DFT results

formula & symmetry & case & theory & remark & result \\
\hline
(11-20)-oriented hexagonal Ga1 Ge1 N2 Ti4 surface & No. 187 & d_slab = 7.5 Å & r2SCAN & - & average nearest-neighbour interatomic distance 2.174 angstrom; slab thickness between the outermost nuclei 6.115 angstrom; shortest interatomic distance d_min 1.942 angstrom \\
orthorhombic Co1 Fe5 Pd4 & No. 47 & - & HSE06 & - & calculated energy band gap 0.00 eV \\
Pb3O4 & P42/mbc & Mn substituting for Pb (3-fold site), 1 in 12 & HSE06 & doubtful: it includes the strain energy of another functional's geometry & substitutional energy 0.02 eV \\
(11-20)-oriented rhombohedral Co1 Pt3 surface & No. 166 & d_slab = 4.1 Å & r2SCAN & - & density of electronic states g(E) within roughly 0.2 eV on either side of the Fermi level 0.862 states/eV per atom; degree of spin polarisation around E_F -62.67 %; highest spin moment of any atom 2.246 μB \\
(110)-oriented tetragonal Al1 Mn1 V4 surface & No. 123 & d_slab = 8.4 Å & r2SCAN & - & average nearest-neighbour interatomic distance 2.417 angstrom; slab thickness between the outermost nuclei 7.089 angstrom; shortest interatomic distance d_min 2.314 angstrom \\
monoclinic Ga6 Pd1 Ru5 & No. 12 & point defect Zn_Ga (next to 6 Ga, 1 Pd and 7 Ru), substitution level 1/12 & HSE06 & - & density of electronic states g(E) within roughly 0.4 eV on either side of the Fermi level 0.382 states/eV per atom \\
rhombohedral Pb4 S4 Se1 Sr4 Te3 & No. 160 & - & LC-ωPBE & - & calculated energy band gap 6.42 eV \\
tetragonal Ir3 La2 Si4 Ti1 & No. 115 & point defect V_Ir^0 (5-fold site), 30-atom cell, μ_i = μ_i(pure element) & r²SCAN+SOC & doubtful: it includes the strain energy of another functional's geometry & defect formation energy 2.33 eV \\